pristine InP(110), F atom (in F5W; bonded to W; F-W 1.90 Å; one of 4 alike) of the adsorbed product of the step WF6 → WF5* + F*, adsorbate coverage of 0.68 per nm² | HSE06 ΔSCF on r²SCAN+rVV10 geometries (remark: not checked against measurements; the product may have lower forms; less sure, as electrons probably drifted into a level that the hole pulls down) | F 1s binding energy shift relative to F bonded to W in gas-phase WF₆ -3.19 eV
pristine In₀.₅Ga₀.₅As(110), F atom (bonded to As of the surface) of reacted XeF2 (split into Xe (with no bond to the surface), F (on Ga) and F (on As)), adsorbate coverage of 0.69 per nm² | r²SCAN ΔSCF on r²SCAN+rVV10 geometries (remark: not checked against measurements; the alloy is an ordered stand-in; other products may be lower) | F 1s binding energy shift relative to F bonded to Xe in gas-phase XeF₂ -2.08 eV | initial-state term of ΔEB(F 1s) relative to F attached to Xe in XeF₂ gas 0.02 eV | F 1s BE shift due to final-state effects, referenced to F bound to Xe in XeF₂ vapor -2.10 eV
bare m-ZrO₂(1̄11) surface, F atom (bonded to Cl, and to Zr of the surface; one of 2 alike) of intact adsorbed ClF3, adsorbate coverage of 0.75 per nm² | r²SCAN ΔSCF on r²SCAN+rVV10 geometries (remark: not checked against measurements; at best metastable, as a reacted form is lower; less sure, as electrons probably drifted into a level that the hole pulls down) | core-level F 1s binding-energy shift relative to F bonded to Cl in gaseous ClF₃, F-Cl 1.71 Å -2.57 eV | final-state (screening) part of the F 1s shift (relative to F bonded to Cl in gaseous ClF3, F-Cl 1.71 Å) -2.31 eV
gaseous nitrosyl fluoride (FNO), F atom (bonded to N), isolated molecular species | CCSD(T) with a fixed core hole on r²SCAN+rVV10 geometries | F 1s binding energy shift relative to F bonded to H in gas-phase HF -2.86 eV